DFT results

GaSb (F-43m) with Pb replacing 3.12% of the Ga atoms (5.5×10²⁰ cm⁻³), charge-neutral periodic doping, cell fixed to the undoped r2SCAN+rVV10 lattice, dopant site symmetry -43m
functional: r²SCAN
remark: not checked against measurements
mean nearest-neighbor distance of Pb: 2.893 Å
displacement of Pb from the lattice site: 0.00 Å
mean nearest-neighbor distance of the replaced atom in the undoped host: 2.643 Å